Computed values

Formula	Symmetry	Case	Functional	Remark	Result
Si	-	defect pair of tin at a substitutional site and interstitial carbon, charge +1, spin 1/2, about Cs symmetry, nucleus: Sn with 4 Si at 2.55 to 2.70 Å, part of the defect, 3.88 Å from the atom with the most spin	PBEsol on HSE06 geometries	sensitive to the k-mesh	local spin population from Voronoi analysis 0.002 electrons
molecule of O2 occupying an interstice in an amorphous oxide of In and Ga in the atomic ratio 1:5	-	site bordering a void, geometry at charge 0: spin-triplet O2, one O without metal bonds, the other with d(O–Ga) = 2.34 Å	HSE06 hybrid DFT	a learned potential made the glass; not checked against measurements, and a related check on crystals missed; one site in one model	effective electron correlation energy (U) 0.74 eV
Si3N4(10-10) (β phase, NH2: 4.5 nm⁻², NH: 4.5 nm⁻²)	-	Cl atom (in Cl3Hf; bonded to Hf; accepting an H bond from N; one of 2 alike) of the adsorbed product of the step N-H* + HfCl4 → N-HfCl3* + HCl, coverage 0.76 × 10¹⁴ cm⁻²	r²SCAN ΔSCF on r²SCAN+rVV10 geometries	not checked against measurements; the product may have lower forms	Cl 2p3/2 core-electron binding energy shift (ΔCEBE) relative to Cl bound to Hf in an isolated HfCl4 molecule -3.13 eV; Cl 2p3/2 binding-energy shift excluding final-state relaxation, relative to Cl bound to Hf in gaseous HfCl4 -2.03 eV; final-state term of ΔBE(Cl 2p3/2) vs. gas-phase HfCl4 (reference Cl bonded to Hf) -1.10 eV
gas-phase dissociative ionization e⁻ + Ge2H4 → GeH2⁺ (as loosely held pieces) + GeH2 + 2 e⁻	-	parent molecule: digermene	PBE0-D3(BJ)//ωB97X-D3(BJ)	not checked against measurements	thermochemical reaction threshold ΔE(0 K) 10.75 eV
Te at the Σ9 (221)[1-10] symmetric tilt grain boundary in fcc Cu	-	one solute atom per 0.77 nm²	RPBE	only its sign in r2SCAN was checked against measurements	solute-induced change in the work of separation per solute atom in the Rice-Wang model, solute staying where cleavage leaves it (negative = embrittling) -2.09 eV
CaMgSi2O6 glass	-	reaction Ca-O + H2O → Ca-OH + H-O of one molecule with one Ca-O bond, at one 2.36 Å bond picked as typical, with the attacked Ca bonded to 6 O, and the leaving O to 1 Si, 1 Mg and 1 Ca at angles of 104° and 129° to the bond	r²SCAN+rVV10	not checked against measurements; a learned potential made the glass; other bonds change too; the search is unsure in glasses with a metal	pre-reactive complex energy relative to the separated reactants (free molecule and empty glass) -1.07 eV
InGaZnO4	P2/m	Tc on Ga's site, with its cations ordered, net spin 2 μB at charge +2 and 3 μB at charge +1	HSE06 hybrid DFT	-	total mass-weighted distortion ΔQ (+2/+1) 2.94 amu^½ Å; largest atomic displacement between the +2 and +1 charge states 0.19 Å
two-atom system of uncharged Mn and Ag in free space	-	head-on approach along the lowest potential curve found, at the stated c.m. energy	scalar-relativistic ωB97M-V	not checked against measurements	minimum approach distance at an energy of 1000 eV 0.604 Å; minimum approach distance at an energy of 3000 eV 0.4257 Å
B_Si accompanied by added H near the interface of an a-SiO2 layer on a-InGaZnO4 (model #2)	-	depth in a-SiO2 = 3.0 Å, relative to interface 1	r2SCAN meta-GGA	one site in one model; includes a wider rearrangement of the stack; not checked against measurements	reaction energy of passivation with H2 as the atomic reservoir, EF at midgap of amorphous InGaZnO4 (negative if exothermic) -2.33 eV
Al2O3/cation-terminated In0.5Ga0.5As(001)	-	As vacancy (charge +3; 1.9 Å into the In0.5Ga0.5As from the interface; nearest its centre are H at 1.3 Å, In at 2.5 Å and In at 2.9 Å) in a stack	PBEsol on HSE06 geometries	atoms' shifts narrowly missed their lab check; one small model of the interface; the alloy is an ordered stand-in; includes a wider rearrangement of the stack; a bond of the stack has broken	defect-induced initial-state In 3d core-level shift for one atom 2.5 Å from the defect center 0.58 eV; defect-induced initial-state In 3d core-level shift for one atom 2.9 Å from the defect center 0.97 eV; defect-induced initial-state Ga 2p core-level shift for one atom 3.1 Å from the defect center 0.73 eV; defect-induced initial-state O 1s core-level shift for one atom 3.2 Å from the defect center 0.74 eV; defect-induced initial-state Ga 2p core-level shift for one atom 3.3 Å from the defect center 0.88 eV; defect-induced initial-state O 1s core-level shift for one atom 3.6 Å from the defect center -0.08 eV
zircon-type ZrSiO4	-	gold replacing silicon	DD-RSH-CAM	-	maximum stable charge state 1 e; lowest charge state that is stable -3 e
ScAuSi	P-6m2	r2SCAN structure	HSE06 + Boltzmann transport with a constant relaxation time	the same calculation in r2SCAN missed its lab check on Hall coefficients for a constant mean free path; a component's sign depends on the scattering that is assumed	initial slope dρ_H/dB of the ordinary Hall resistivity for B ∥ a at 295 K (negative if electron-like) 87.3 ×10⁻¹⁰ m³/C; ordinary Hall resistivity per unit field ρH/B at 295 K for weak B along c (negative for electron-like conduction) 223 ×10⁻¹⁰ m³/C; orientationally averaged weak-field ordinary Hall coefficient at 295 K 133 ×10⁻¹⁰ m³/C
adsorbed C2H4 on Al/Ni-terminated NiAl(110)	-	-	optB88-vdW//rev-vdW-DF2	the same calculation in rev-vdW-DF2 missed its lab check	ΔE_ads (negative for stable adsorption) -0.44 eV; ΔEf [CH4(g)/H2(g) reference] 1.88 eV
amorphous MoO3 with an OH density of 4.1 nm⁻², as a model of native Mo oxide	-	reaction O-H* + MoO2Cl2 → O-MoO2Cl* + HCl at a full inhibitor layer of butanethiol (bound by BuSH + OH* → C4H9S* + H2O; 4.1 per nm²), less one molecule per cell,, A = 1.46 nm², P = 10 Pa	transition-state theory on optB88-vdW//r²SCAN+rVV10	not checked against measurements; one patch of a glass that a learned potential made; with estimated vibrations	log10 of net reaction events per site per second at 250 °C, disregarding competing reactions 1.6; log10 of net reaction events per site per second at 400 °C, disregarding competing reactions 1.3; log10 of net reaction events per site per second at 550 °C, disregarding competing reactions 1.1
Li4Ba3Bi4	Immm	axes a < b < c	r2SCAN meta-GGA	without dispersion, so weakly bound layers or chains may lie too far apart	length of lattice vector a 5.109 Å; lattice parameter b 7.858 Å; unit-cell edge length c 16.823 Å
TiSi2(001) (Strukturbericht C54, clean surface)	-	C atom (bonded to H and 2 C, and to Ti of the surface) of intact adsorbed pyridine, coverage 0.64 × 10¹⁴ cm⁻²	r²SCAN on r²SCAN+rVV10 geometries	the thin slab distorts; the surface is metastable, as it has a lower form	initial-state Bader charge of C (no core hole) -0.27 e; C Bader charge (core-hole state, incl. hole charge) -1.33 e; ΔN_Bader of the adsorbate (core-hole state minus ground state, overestimates charge transfer) 0.87
GaAs (110) surface, otherwise clean	-	reaction Ga(CH3)2* → GaCH3* + CH3* (decomposition of an adsorbed fragment; the group's CH3 moves to a surface Ga atom that is bonded to its site, and its Ga atom bonds to a surface As atom that is two bonds from its site) at two bonded surface atoms (Ga-CH3 and As-Ga(CH3)2), slab model with a 1.35 nm² lateral cell	transition-state theory on RPBE//r²SCAN+rVV10	r2SCAN+rVV10 missed its lab check on barriers; a lower path may exist	log10(k/s⁻¹) at 400 °C 8.2; log10(k/s⁻¹) at 550 °C 9.1; log10(k/s⁻¹) at 700 °C 9.6
gas-phase negative ion formation via e⁻ + WOCl4 → WCl4 + O⁻	-	-	r²SCAN-D4//ωB97X-D3(BJ)	not checked against measurements	thermochemical reaction threshold ΔE(0 K) 4.88 eV
wurtzite AlN with 16.7% La on the cation sublattice, the La atoms filling neighboring basal planes in turn	-	homogeneous ferroelectric switching via the layered hexagonal (h-BN-like) state, Al40La8N48 supercell, zero external stress	DFT (PBEsol)	the same calculation in r2SCAN+rVV10 missed its lab check; real films switch at far lower fields	intrinsic switching field from the maximum slope of the energy path, forward 31.4 MV/cm; intrinsic coercive field for backward switching, from the steepest slope of the energy path 31.5 MV/cm
A-type La2O3	-	interstitial nitrogen (N_i) diffusion, path: the lowest for long-range travel within one plane, charge +3	r2SCAN meta-GGA	not checked against measurements	migration energy 0.55 eV; pressure derivative of the migration barrier, dE_m/dP 1.2 Å³; ∂Em/∂ε_biax in the (001) plane, tensile strain positive 27 meV/%; minimum strain derivative of the migration barrier over orientations, uniaxial stress along [100] (tensile strain positive) -3 meV/%; upper limit over orientations of the slope of hopping barrier versus tensile strain, uniaxial loading along [100] 11 meV/%
gas-phase reaction SnCl3(OEt) → SnHCl3 + MeCHO	-	-	PBE0-D3(BJ)	-	transition-state imaginary wavenumber (magnitude) 775 cm⁻¹; C···H separation in the TS structure for the bond undergoing scission 1.563 Å; Sn···O separation in the TS structure for the bond undergoing scission 2.176 Å; d(Sn-H) of the forming bond in the transition state 1.864 Å
wurtzite AlN containing 33.3 at.% scandium relative to total cations	-	(0001) film, εxx = εyy = +3%, single SQS cell (Al32Sc16N48)	r²SCAN+rVV10	not checked against measurements	clamped static relative permittivity perpendicular to the c axis 9.89; static dielectric constant parallel to c at constant strain, ε∥^S 16.32
2H-WSe2 (P63/mmc) with As on 2.08% of the Se sites (6.7×10²⁰ cm⁻³)	-	bulk layered crystal, periodic array of neutral dopants, at the undoped r2SCAN+rVV10 lattice, no spin-orbit coupling	HSE06 on r²SCAN+rVV10 geometries	this method missed its lab check	optical effective mass along c of the undoped host in the rigid-band approximation at the same hole concentration 1.18 m_0; m*_opt ⊥ c (rigid-band model of the undoped host at the same hole density) 0.664 m_0
monoclinic ZrO2, space group P21/c, with Sc on 12.5% and Ta on 12.5% of cation sites	-	relaxed lattice parameters and positions (zero stress), one Zr24Sc4Ta4O64 SQS, no configurational averaging	r2SCAN meta-GGA	not checked against measurements	average high-frequency dielectric constant ε∞ 4.90